Crystal & Space group & Case & Theory & Remark & Result \\
\hline
amorphous SiO₂ terminated with free OH groups at 1.4 per nm² & - & etch step (*O)Si(OH)3 + H2O(g) → *OH + Si(OH)4(g) (H2O breaking the last Si-O back bond; once the site has reacted with 2 H2O), at the Si atom initially coordinated to four O atoms at 1.61, 1.63, 1.63 and 1.63 Å, breaking the 1.63 Å bond, 1.45 nm² supercell & transition-state theory on HSE06-D3(BJ)//r2SCAN+rVV10 with a ωB97M-V cluster correction & r2SCAN+rVV10 missed its lab check on barriers; one patch of a glass that a learned potential made; one site of one small amorphous model; the reference surface relaxed to a lower form; the surface is metastable, as it has a lower form & log₁₀[r(1 Torr, 25 °C)/s⁻¹] for reaction from the gas phase (r per free site) -15.1; log₁₀[r(1 Torr, 250 °C)/s⁻¹] for reaction from the gas phase (r per free site) -8.0; log₁₀[r(1 Torr, 600 °C)/s⁻¹] for reaction from the gas phase (r per free site) -4.1; log₁₀[k(25 °C)/s⁻¹] for reaction from the adsorbed complex -14.7; log₁₀[k(250 °C)/s⁻¹] for reaction from the adsorbed complex -3.4; log₁₀[k(600 °C)/s⁻¹] for reaction from the adsorbed complex 2.6 \\
HfO2 & Pca21 & Zr on Hf's site next to a vacancy of O, charge +1, spin 1/2, on the O site with 3 Hf at a mean 2.10 Å, about C1 symmetry, nucleus: O with 4 Hf at 2.09 to 2.34 Å, 4.46 Å from the atom with the most spin & r2SCAN on HSE06 geometries & the electron may be partly the host's own; in a test radical the isotropic part was over 25% off the all-electron value & ¹⁷O Fermi contact term -15.5 MHz; electron–nuclear dipolar coupling constant T for ¹⁷O (A∥ = A_iso + 2T) -4.39 MHz \\
Sb_3 cluster adsorbed on Co(0001) & - & most stable horizontal arrangement & RPBE & - & shortest Sb-Sb distance in the cluster 3.09 angstrom; nearest-neighbor distance to a surface Co atom 2.53 angstrom; net Bader charge of the cluster 0.20 e; net Hirshfeld spin moment of the cluster 0.3 μB; adhesion energy from a single-point free-cluster reference at the supported geometry (positive if bound) 5.99 eV \\
gallium mononitride & - & complex formed by a calcium atom occupying a gallium lattice site and an arsenic atom occupying a nitrogen lattice site, charge +2, spin 1/2, about C1 symmetry, nucleus: Ga with 3 N at 1.88 to 1.89 Å, 2.79 Å from the atom with the most spin & HSE & the isotropic part lacks core polarization & A_iso(⁶⁹Ga) -14.4 MHz; dipolar hyperfine coupling T(⁶⁹Ga) (A∥ = A_iso + 2T) 5.86 MHz \\
tetragonal (P42/nmc) HfO2 with S on 3.12% of the anion sites & - & stress-free, Hf32O62S2 cell & r2SCAN+rVV10 & the tetragonal cell is distorted, and is tetragonal only on average & cell volume per cation 33.95 Å^3 \\
cubic iridium & Fm3̄m, no. 225 & cleavage along a (111) plane decorated with He interstitials, He coverage 3.91 atoms nm⁻² or 1 per 4 primitive 1×1 cells, no net cell charge, cleavage through a 2.22 Å interlayer gap & PBEsol on rescaled r2SCAN geometries & not checked against measurements & change in unrelaxed cleavage energy per He atom with respect to the pristine crystal -3.49 eV; peak cohesive stress in unrelaxed cleavage, approximated by the stress at r2SCAN's peak-stress opening 25.3 GPa; estimated change in peak cohesive stress (σ_max − σ_max,pure)/σ_max,pure at the r2SCAN peak-traction opening -43.4 % \\
chlorine substituting for oxygen in amorphous gallium zinc oxide with Ga:Zn = 2:1 & - & averaged across sites & DD-PBE0 & a learned potential made the glass; not checked against measurements & incorporation energy of ½Cl₂ into the O vacancy (initial charge 0, final charge +1, Fermi energy at the CBM, negative if exothermic) -0.99 eV; incorporation energy of ½Cl₂ into the O vacancy (initial charge +2, final charge +1, Fermi energy at the CBM, negative if exothermic) -3.07 eV \\
reaction Ru(cymene)(chd)* → Ru(chd)* + cymene* on Ru(0001) precovered with 3.8 NH per nm² & - & 1.59 nm² cell, chd: 1,3-cyclohexadiene, cymene: p-cymene & harmonic transition-state theory on RPBE//rev-vdW-DF2 & any barrier to entering the layer is left out; DFT didn't follow the whole path; the saddle is mainly another motion than the bond's breaking; may be too fast, as any rise to the separated fragments isn't counted & log10(reaction probability per collision from the gas) at 300 °C, site blocking by the layer ignored -30.6 \\
H-terminated Si(110) (one H per surface Si atom) & - & etch step (*Si)(*SiH)2Si• + Br2(g) → (*Si)(*SiH)2SiBr + Br(g) (the dangling bond taking Br from Br2), 1.25 nm² surface cell & HSE06-D3(BJ)//r2SCAN+rVV10 & its k-points omit Γ, so the gap may be too wide & computed E_gap (thin slab, incl. surface states, before reaction) 1.57 eV; E_HOMO − E_vac of the slab before reaction -5.28 eV; slab LUMO energy vs. vacuum before the reaction step -3.71 eV; computed electronic gap of the thin product slab (surface states included, no gas-phase products present) 2.51 eV; vacuum-referenced energy of the slab's highest occupied state after reaction and desorption of any volatile product -5.71 eV; vacuum-referenced energy of the slab's lowest unoccupied state after reaction and desorption of any volatile product -3.20 eV \\
β-trisilicon tetranitride & - & silver atom occupying a silicon lattice site, charge 0, spin 3/2, about Cs symmetry, nucleus: N with 2 Si at 1.71 Å and 1 Ag at 2.05 Å, 3.07 Å from the atom with the most spin & HSE & - & smallest-magnitude principal value of the ¹⁴N hyperfine tensor 7.29 MHz; ¹⁴N principal hyperfine coupling constant (middle by magnitude) 11.6 MHz; largest-magnitude principal value of the ¹⁴N hyperfine tensor 28.2 MHz; core-polarization correction to the ¹⁴N Fermi-contact hyperfine coupling -8.19 MHz \\
the reaction Al(Me-amd)* → Al* + Me-amd* on Al-terminated Ni2Al3(10-11) & - & Me-amd: N,N'-dimethylacetamidinate & r2SCAN+rVV10//rev-vdW-DF2 & the same calculation in rev-vdW-DF2 missed its lab check & activation energy from the adsorbed reactant 0.81 eV \\
CoSi₂(111) with Si–Co–Si trilayer termination and 8.2 Cl atoms nm⁻² adsorbed on the initially clean surface & - & reaction 1/2 Cl2(g) → Cl(surface), 1.10 nm² surface cell & RPBE//r2SCAN+rVV10 & not checked against measurements & mean energy change of the reaction on going from zero to this coverage -1.70 eV; mean energy of reaction for raising the coverage from 3.6 per nm² to this value -1.82 eV \\
the reaction HCHO* → HCO* + H* on Al/Ru-terminated RuAl(110) & - & - & r2SCAN+rVV10//rev-vdW-DF2 & the same calculation in rev-vdW-DF2 missed its lab check; the slab's lower magnetic state isn't used & activation energy from the adsorbed reactant 0.02 eV; saddle-point energy with respect to the gaseous reactant -1.97 eV \\
4H-SiC & P63mc & P on C's site next to a vacancy of C, on the hexagonal site of C and the quasi-cubic site of C, net spin 0 μB at charge +1 and 1 μB at charge 0 & HSE & one charge is never the lowest (negative U); from an extrapolated curve; such barriers missed their lab check, and real ones can be far lower & height of the crossing point above the initial-state minimum in the configuration coordinate diagram, electron capture at q = +1 0.08 eV; hole capture barrier Eb (classical, CCD, initial charge state q = 0) 1.41 eV \\
HfZrO4 & Pc & Al on Hf's site next to C on O's site, polar orthorhombic phase, Hf and Zr in alternate (001) planes, charge 0, spin 1/2, on the O site with 2 Hf and 1 Zr at a mean 2.11 Å, about C1 symmetry, nucleus: Zr with 7 O at 2.09 to 2.26 Å, 3.15 Å from the atom with the most spin & r2SCAN on HSE06 geometries & the isotropic part lacks core polarization; in a test radical the isotropic part was over 25% off the all-electron value & ⁹¹Zr anisotropic hyperfine coupling constant b (A∥ = a + 2b) -1.42 MHz \\
cubic yttrium(III) oxide & Ia3̄, no. 206 & complex formed by a silicon atom occupying an yttrium lattice site and a germanium atom occupying an yttrium lattice site, charge +1, spin 1/2, on the Y site with 6 O at a mean 2.28 Å and the Y site with 6 O at a mean 2.28 Å, about C1 symmetry, nucleus: O with 1 Ge at 1.85 Å and 3 Y at 2.36 to 2.48 Å, 1.85 Å from the atom with the most spin & DD-PBE0 on HSE06 geometries & this charge is never the stable one & ¹⁷O Fermi contact term -29.6 MHz; electron–nuclear dipolar coupling constant T for ¹⁷O (A∥ = A_iso + 2T) -9.35 MHz; eQV_zz/h at the ¹⁷O nucleus -4.97 MHz; Voronoi spin population of the atom 0.056 electrons \\
cubic aluminium & Fm3̄m, no. 225 & interstitial sulfur diffusion, at 1 bar S₂, assuming a dilute solution and no compound formation & PBEsol + harmonic transition-state theory on rescaled r2SCAN geometries and vibrations & not checked against measurements; the barrier differs much at the rougher settings that chose the path & base-10 logarithm of the permeability in atoms per meter per second at 100 °C 1.0; base-10 logarithm of the permeability in atoms per meter per second at 400 °C 8.5; base-10 logarithm of the permeability in atoms per meter per second at 800 °C 12.0 \\
I loss from SiICH₃* to give SiCH₃* and I* on Si-terminated C49-TiSi₂(021) (a axis shortest, b axis longest) & - & - & rev-vdW-DF2 & not checked against measurements & reaction energy with each species adsorbed separately -0.79 eV \\
corundum (aluminium oxide) & - & complex formed by a hafnium atom occupying an aluminum lattice site and a carbon atom occupying an aluminum lattice site, charge +1, spin 1/2, about C3 symmetry, nucleus: Al with 6 O at 1.77 to 2.21 Å, 3.0 Å from the atom with the most spin, mean of 3 alike & HSE & this charge is never the stable one & Voronoi spin population of the atom 0.003 electrons; local s-channel spin population (PAW-sphere projection) 0.001 electrons; net p-electron spin within the atom's projector augmented-wave sphere 0.001 electrons \\
AbbA BaaB Ga₂SeTe homobilayer of GaSe-type layers, sequence Se-Ga-Ga-Te / Te-Ga-Ga-Se from the bottom up & - & sites labeled bottom to top, uppercase for anions and lowercase for cations & rev-vdW-DF2 & not checked against measurements & interlayer shear frequency ωS in the rigid-layer model 13.1 1/cm; rigid-layer breathing mode frequency 23.7 1/cm \\
monoclinic zirconium oxide & P2₁/c, no. 14 & complex formed by a hydrogen interstitial and a strontium atom occupying a zirconium lattice site, most stable configuration of each charge state & HSE & not checked against measurements & shift of the defect formation energy on -1.5% hydrostatic volume change, q = -1, Fermi level pinned at the valence band maximum 310 meV; shift of the defect formation energy on +1.5% hydrostatic volume change, q = -1, Fermi level pinned at the valence band maximum -305 meV; change in defect formation energy at -2% biaxial strain in the (001) plane for charge state -1, with the Fermi level at the VBM 569 meV; change in defect formation energy at +2% biaxial strain in the (001) plane for charge state -1, with the Fermi level at the VBM -605 meV; ΔE^f (q = -1, EF = Ev, σ ∥ [100], ε = -1%) 149 meV; ΔE^f (q = -1, EF = Ev, σ ∥ [100], ε = +1%) -158 meV \\
CF₂O* → CF₂* + O* on Rh(100) & - & - & RPBE//rev-vdW-DF2 & the reactant is unbound in this method, so this means little & activation energy from the adsorbed reactant 0.87 eV \\
TaSi2 & P6222 & Bi migration by the vacancy mechanism, on Si's site, paired with a vacancy of Si & PBEsol on r2SCAN geometries & the same calculation in r2SCAN missed its lab check & extrinsic diffusion activation energy (fixed vacancy concentration) 0.53 eV \\
Ge & Fd-3m & interstitial Co at the extrinsic stacking fault on (111), charge +1 & r²SCAN & - & net Bader charge on Co at the most stable site in or next to the fault 0.37 e; NN distance dNN of Co (minimum-energy site at or next to the fault) 2.519 angstrom; Bader charge of Co far from the fault 0.37 e; distance between Co and its closest neighboring atom, far from the fault 2.521 angstrom \\
tetragonal SrTiO3 & I4/mcm & Hg on Ti's site, net spin 0 μB at charge 0 and 1 μB at charge -1, in a metastable form at charge 0 & HSE06 + one-dimensional multiphonon theory & one charge is never the lowest (negative U); depends on the cell's size; may include a distortion of the host itself; such values missed their lab check badly, and real capture can be far faster & direct multiphonon electron capture cross-section at 300 K, charge state 0 1.4e-17 cm²; direct multiphonon electron capture cross-section at 150 K, charge state 0 6.4e-18 cm²; direct multiphonon electron capture cross-section at 450 K, charge state 0 3.2e-17 cm²; direct multiphonon electron capture coefficient at 300 K for the defect in charge state 0 1.6e-10 cm³/s; Eσ for electron capture near 300 K, initial charge state q = 0 0.05 eV \\
gaseous La(NEtMe)2(OH) & - & name: bis(ethylmethylamido)(hydroxo)lanthanum & G0W0@ωB97X-D3(BJ)//ωB97X-D3(BJ) & not checked against measurements & BE of occupied level 1 (levels counted from the highest, degeneracies grouped) 7.3 eV; BE of occupied level 2 (levels counted from the highest, degeneracies grouped) 7.6 eV; BE of occupied level 3 (levels counted from the highest, degeneracies grouped) 9.4 eV; BE of occupied level 4 (levels counted from the highest, degeneracies grouped) 9.8 eV; BE of occupied level 5 (levels counted from the highest, degeneracies grouped) 10.4 eV; BE of occupied level 6 (levels counted from the highest, degeneracies grouped) 12.0 eV \\
amorphous ZnSnO3 & - & reaction Zn-O + H2 → Zn-H + H-O of one molecule with one Zn-O bond, at one 2 Å bond picked for a low transition state, with the attacked Zn bonded to 4 O, and the leaving O to 1 Zn and 2 Sn at angles of 102° and 117° to the bond & rev-vdW-DF2 on r2SCAN+rVV10 geometries & the same calculation in r2SCAN+rVV10 missed its lab check on reaction energies; a learned potential made the glass; other bonds change too; the search is unsure in glasses with a metal; reducing the cations instead may be far more favourable & ΔrE relative to the infinitely separated molecule and glass, negative if exoergic 0.72 eV \\
bixbyite indium sesquioxide & - & complex formed by the indium vacancy and a titanium atom occupying an indium lattice site, In sites with 6 O ligands, mean bond length 2.18 Å, and 6 O ligands, mean bond length 2.19 Å, net spin moment 2 μB when the charge is +2 and 1 μB when it is +1 & DD-r2SCAN & the same atoms are lower as another defect; such values missed their lab check & Eem for electron capture at q = +2 (vertical, if radiative) 1.23 eV; vertical photoionisation energy for electron release from charge state +1 3.45 eV \\
ZrI* scission (→ Zr* + I*) on ZrSi₂(021), Si-terminated, with lattice parameters c < a < b & - & - & r2SCAN+rVV10//rev-vdW-DF2 & this method puts whole depositions too far uphill & reaction energy with each species adsorbed separately 0.44 eV \\
wurtzite Al₀.₆₇Sc₀.₃₃N(0001) film sandwiched between two Pt(111) electrodes under short-circuit boundary conditions & - & 8 cation planes thick, ordered alloy with zigzag chains of the rarer cation, fcc Pt strained to fit the film, abrupt single-domain model, polarized from bottom to top, with one N moved from the film's outermost layer into the electrode at the top interface, one per 55 Å², neutral cell, planes counted from the interface that the polarization points away from & r2SCAN+rVV10 & not checked against measurements & mean cation Bader charge q_Bader in cation plane 1 2.23 e; mean cation Bader charge q_Bader in cation plane 2 2.23 e; mean cation Bader charge q_Bader in cation plane 3 2.23 e; mean cation Bader charge q_Bader in cation plane 4 2.23 e; mean cation Bader charge q_Bader in cation plane 5 2.23 e; mean cation Bader charge q_Bader in cation plane 6 2.23 e \\
short-circuited Ru(0001)/Hf₀.₅Zr₀.₅O₂(111)/Ru(0001) capacitor with a polar Pca2_1 film & - & 6 cation planes thick, ordered alloy, hcp Ru strained to fit the film, single domain, polarization counted from cubic fluorite, with Ga in place of all the outermost cations and 1/2 O removed for each outermost cation at its top interface, at the top electrode & LDA on r2SCAN+rVV10 geometries & the same calculation in r2SCAN+rVV10 missed its lab check; an interface reacted; includes any change in the interface's bonding & electron barrier change ΔΦn upon polarization switching (away from the electrode minus toward it) -0.44 eV \\
cyclo[C(CH2CH3)(SiI3)CHCHCHCH] adsorbed on Ni/Si-terminated NiSi(010) (axes b < a < c) & - & - & rev-vdW-DF2 & this method missed its lab check on binding energies & Gibbs free energy change on adsorption (harmonic) at 200 °C and 10 Pa -0.52 eV; Gibbs free energy change on adsorption (harmonic) at 300 °C and 10 Pa -0.18 eV; Gibbs free energy change on adsorption (harmonic) at 400 °C and 10 Pa 0.16 eV \\